Computed values

LAK on r2SCAN geometries gives rutile GeO2 (P42/mnm) with Hf on 4.17% of the Ge sites (1.5×10²¹ cm⁻³) (periodic array of neutral dopants, at the undoped r2SCAN lattice, no spin-orbit coupling) (remark: not checked against measurements) a centroid of the lowest Hf d-derived conduction-band level above the VBM of 5.11 eV, a lower band edge of the lowest Hf d resonance in the conduction band, referenced to the valence band maximum of 4.87 eV, a top of the lowest resonant Hf d band in the CB, measured from the VBM of 5.25 eV, a filling of the lowest hafnium d level in the conduction band of 0.0 % and a localization on Hf of the lowest Hf d level in the CB of 56 %.